DFT results

compound, system, functional, remark, Bader charge of O (ground state) [e], "Bader charge of O (with the core hole, counting its charge) [e]"
a-SiO2 (4.1 Si-CH3/nm²), "surface O atom (bonded to 2 Si, and to Ta of the adsorbate; 0.9 Å below the adsorbate-free surface's top heavy atom) beside intact adsorbed TaCl5, surface concentration Γ = 0.69 nm⁻²", r2SCAN on r2SCAN+rVV10 geometries, "one small patch, and a learned potential made the glass", -1.61, -0.94